r2SCAN+rVV10 with HSE06 band edges predicts that ZnAs(010) on top of LaGaO₃(100) has a hole barrier from the film into the substrate of 3.56 eV and an electron barrier from the substrate into the film of -1.03 eV.